Calculated properties

[TPSS] Ba₂CdHgSe₄ (Pmn2₁), fixed Ba₂CdHgS₄ cell: calculated minimum direct band gap = 1.132 eV
[DFT (LDA)] 2H-silicon carbide, -1.5% axial strain along [0001] at fixed cross-section: reciprocal of the direction-averaged inverse hole effective mass = 0.637 m_e, E_strain = 4.166 meV/atom, uniaxial stress (tension positive) = -8.908 GPa; vs expt.: unstrained SiC (6H, P63mc): hole mass = 1 m_e
[DFT (r2SCAN)] K₄Cu₃NiF₁₂ (Im-3m): largest atomic spin magnetic moment = 1.660 μB
[revPBE] In₂MnPbTe₄ (I-42m): electronic DOS in a window of about ±0.4 eV centered on the Fermi energy = 0.435 states/eV per atom, largest atomic spin magnetic moment = 4.032 μB